Computed values

Crystal & Space group & Case & Functional & Remark & Result \\
\hline
hexagonal ZnYGe & P63/mmc & electrons in the conduction band & r²SCAN + spin-orbit coupling & The undoped crystal's own electrons and holes change the coefficient by 10 μV/K or more up to 10²¹ per cm³ at 300 K, up to 10²¹ at 600 K and up to 10²¹ at 900 K, and the second set's often at heavier doping and lower temperature too. Those values hang on the overlap, and on giving electrons and holes the same relaxation time. r2SCAN can close a real gap. HSE06 gives these bands no gap & (S²σ/τ)_max at T = 600 K 3.1 ×10¹⁰ W/(m K² s) \\
monoclinic MnZnAg2O4 & P2/m & - & r²SCAN + spin-orbit coupling & - & magnetocrystalline anisotropy coefficient 0.049 MJ/m³; MAE 0.029 meV per magnetic atom \\
monoclinic Pd4Ni3Cr & C2/m & - & DFT-r2SCAN & - & plasma energy ħω_p 3.03 eV; Fermi velocity v_F (rms) 2.15 ×10⁵ m/s; product of electrical resistivity ρ and carrier mean free path λ 14.3 ×10⁻¹⁶ Ω m²; lowest Drude plasma frequency 2.57 eV; max. plasma freq. 3.42 eV; ρ_0λ along the best axis 13.0 ×10⁻¹⁶ Ω m² \\
tetragonal Ti2Sm2O5S2 & I4/mmm & aluminum substitutional on titanium (AlTi), in the growth that favours it most & r²SCAN with HSE06 band edges & - & defect formation energy E^f for a mid-gap Fermi level 0.57 eV \\
(C4N4S4Cl2)(PF6) & C2/c & - & DFT-HSE06 & - & calculated band gap 0.96 eV \\
2D heterostructure WSe2/PbI2 & - & - & HSE06 with a spin-orbit shift & - & calculated band gap of PbI2 2.450 eV; calculated band gap of WSe2 1.720 eV \\
NiAs-type VP & P63/mmc & - & r²SCAN + spin-orbit coupling & - & magnetocrystalline anisotropy coefficient 0.022 MJ/m³; MAE 0.0039 meV per magnetic atom \\
GaSb(100)/InP(100) interface, lattice match 2 & - & - & r²SCAN+rVV10 & - & interfacial work of separation 1.85 J m⁻²; interfacial dipole step Δ_dip -0.06 eV \\
tetragonal Co2BaGe2 & I4/mmm & - & DFT-r2SCAN & The state that began with all its spins parallel has lost its moments, and lies 26 meV per spin above this order in r2SCAN, which is far less than parallel spins do in the model. So its spins don't follow the model, and none of these values can be relied on & total magnon bandwidth W_mag 238 meV; min. magnon speed 60 km/s \\
monoclinic ordered SnTe0.2S0.8 & C2/m & - & HSE06 + spin-orbit coupling & - & undoped Seebeck coefficient at 300 K in the density-of-states scattering model 20 μV/K; undoped Seebeck coefficient at 600 K in the density-of-states scattering model 29 μV/K \\
2D heterostructure WTeSe/Bi2Se3 & - & - & r²SCAN+rVV10 with HSE06 band edges & unreliable, as it has next to no gap & barrier height for electrons going from Bi2Se3 to WTeSe 1.498 eV \\
tetragonal RuY2Sr & P4/mmm & - & DFT-r2SCAN & - & resistivity–mean free path product along the worst axis 408 ×10⁻¹⁶ Ω m² \\
rhombohedral AlGaO3 & R32 & magnesium substitutional on gallium (MgGa), in the growth that favours it most & r²SCAN with HSE06 band edges & further charges may be stable & defect formation energy E^f for a mid-gap Fermi level 0.37 eV \\
monoclinic IrHf2Ge & P21/m & - & DFT-r2SCAN & - & electric field gradient V_zz at Ir 5.11 ×10²¹ V/m²; Ir quadrupolar asymmetry parameter η_Q 0.00; size of the Ir NMR quadrupolar coupling C_Q 101 MHz; highest ν_NQR(Ir) 50.4 MHz \\
orthorhombic Cd2MgSe2S & Cmc21 & - & r²SCAN+rVV10 and r²SCAN & - & hole-polaron mass m_pol 1.6 m_0 \\
Ba2Hf3O8 & C2/m & Ba on Hf's site, site 4h at 0 0.26 0.5, in the growth that favours it most & r²SCAN with HSE06 band edges & - & defect formation energy E^f for a mid-gap Fermi level 1.84 eV \\
rhombohedral In2C3N6 & R-3c & chromium substitutional on indium (CrIn), in equilibrium with the phases into which the crystal would decompose & r²SCAN with HSE06 band edges & further charges may be stable & defect formation energy E^f for a mid-gap Fermi level 0.57 eV \\
Sc3Ti & P63/mmc & - & DFT-r2SCAN & - & number of electrons per f.u. not assigned to any atom 0.06 \\
ZnO & - & zinc self-interstitial (Zn_i), in the growth that favours it most & r²SCAN with HSE06 band edges & further charges may be stable & defect formation energy E^f for a mid-gap Fermi level 0.63 eV \\
tetragonal Pd9FeZr2 & P4/mmm & - & r²SCAN + spin-orbit coupling & - & Fe orbital magnetic moment (spin quantization axis along a) 0.061 Bohr magnetons; μ_orb of Fe (spins ∥ c) 0.058 Bohr magnetons \\
hexagonal AuAg2Mg3Y3 & P-62m & - & DFT-r2SCAN & - & electric field gradient V_zz at Au 2.68 ×10²¹ V/m²; Au quadrupolar asymmetry parameter η_Q 0.00; size of the Au NMR quadrupolar coupling C_Q 35.5 MHz; highest ν_NQR(Au) 17.7 MHz \\
TlCuHfSe3 & Cmcm & - & r²SCAN + spin-orbit coupling & The undoped crystal's own electrons and holes change the coefficient by 10 μV/K or more up to 10¹⁸ per cm³ at 600 K and up to 10¹⁹ at 900 K, and the second set's often at heavier doping and lower temperature too. Those values hang on the gap, and on giving electrons and holes the same relaxation time. r2SCAN usually makes a gap too narrow. HSE06 gives these bands a gap of 1.19 eV & Seebeck coefficient α at 600 K without doping 9 μV/K \\
2D heterostructure HfSSe/Bi2Te2S & - & - & r²SCAN+rVV10 with HSE06 band edges & - & barrier height for electrons going from Bi2Te2S to HfSSe 0.278 eV \\
Sb2OSe2 & C2/m & - & r²SCAN+rVV10 & - & root-mean-square displacement of Sb along one axis at 0 K 0.042 Å; root-mean-square displacement of O along one axis at 0 K 0.062 Å; root-mean-square displacement of Se along one axis at 0 K 0.045 Å \\
cubic ZnNiCoSc & F-43m & - & DFT-r2SCAN & - & Néel temperature T_N 252 K; mean-field ordering temperature 351 K; maximum magnon velocity v_max 94 km/s \\
GaSb(100) deposited on InGaSb2(001) [zincblende (100)], lattice match 4 & - & - & r²SCAN+rVV10 with dielectric-dependent hybrid r²SCAN band edges & not checked against measurements & barrier height for holes going from GaSb to InGaSb2 -0.08 eV \\
NiAs-type CrSb & P63/mmc & - & r²SCAN + spin-orbit coupling & - & magnetocrystalline anisotropy coefficient 1.88 MJ/m³; MAE 0.49 meV per magnetic atom \\
CoFeCr4S8 & F-43m & - & DFT-r2SCAN & - & occupation n_3p per S atom 4.8; normalized first moment of the occupied S 3p projected density of states about the VBM -3.82 eV \\
rhombohedral PtS2 & R-3m & bromine substitutional on sulfur (BrS) & DFT-HSE06 & - & ε(+1/0) − E_v 1.32 eV; donor ionization energy (+1/0) 0.75 eV; acceptor ionization energy (0/−1) 1.88 eV; E_c − ε(0/−1) 0.20 eV \\
tetragonal Au4PdSc5 & P4/mmm & - & DFT-r2SCAN & - & Pd quadrupolar asymmetry parameter η_Q 0.00; size of the Pd NMR quadrupolar coupling C_Q 0.821 MHz; highest ν_NQR(Pd) 0.246 MHz \\
BaY2O4 & Pnma & - & DFT-r2SCAN & - & valence-band Fröhlich constant 4.90; hole polaron binding energy 339 meV \\
orthorhombic WYC2 & Pnma & mobile holes (h⁺) & HSE06 + spin-orbit coupling & - & Seebeck coefficient α for a doping density of 1e+18/cm³ at 900 K 0 μV/K; Seebeck coefficient α for a doping density of 1e+19/cm³ at 900 K 0 μV/K; Seebeck coefficient α for a doping density of 1e+20/cm³ at 900 K 0 μV/K; Seebeck coefficient α for a doping density of 1e+21/cm³ at 900 K -1 μV/K \\